Compound	Space group	System	Method	Remark	Result
beta-Si$_{3}$N$_{4}$	-	pair made of C at the Si position and O at an interstitial site, charge -1, spin 1/2, about C1 symmetry, nucleus: N with 2 Si at 1.71 Å, with the most spin	PBEsol on HSE06 geometries	this charge is never the stable one	isotropic ¹⁴N hyperfine coupling a 18.0 MHz; axial ¹⁴N hyperfine coupling b (A∥ = a + 2b) 30.3 MHz; quadrupole coupling eQVzz/h of ¹⁴N 4.27 MHz; net spin on the atom (in its Voronoi cell) 0.643 electrons
sinoite (Si$_{2}$N$_{2}$O)	-	pair made of a missing N atom and H at an interstitial site, charge +1, spin 1/2, about C1 symmetry, nucleus: N with 3 Si at 1.69 to 1.74 Å, 1.69 Å from the atom with the most spin	r2SCAN on HSE06 geometries	this charge is never the stable one; in a test radical the isotropic part was over 25% off the all-electron value	isotropic ¹⁴N hyperfine coupling a 17.7 MHz; axial ¹⁴N hyperfine coupling b (A∥ = a + 2b) 4.75 MHz
GaN	-	missing Ga atom, charge 0, spin 3/2, about C3v symmetry, nucleus: N with 3 Ga at 1.92 Å, with the most spin, mean of 4 alike	HSE06	-	isotropic ¹⁴N hyperfine coupling a 12.7 MHz; axial ¹⁴N hyperfine coupling b (A∥ = a + 2b) 10.5 MHz; quadrupole coupling eQVzz/h of ¹⁴N 3.00 MHz; field-gradient asymmetry η 0.03; net spin on the atom (in its Voronoi cell) 0.677 electrons; net s spin on the atom (in its PAW sphere) 0.022 electrons
wurtzite AlN	P63mc	C on N's site next to a vacancy of N, charge -1, spin 1/2, about Cs symmetry, nucleus: N with 4 Al at 1.87 to 1.90 Å, 1.9 Å from the atom with the most spin, mean of 2 alike	PBEsol on HSE06 geometries	-	isotropic ¹⁴N hyperfine coupling a 14.3 MHz; axial ¹⁴N hyperfine coupling b (A∥ = a + 2b) 1.42 MHz; quadrupole coupling eQVzz/h of ¹⁴N -0.14 MHz; net spin on the atom (in its Voronoi cell) 0.034 electrons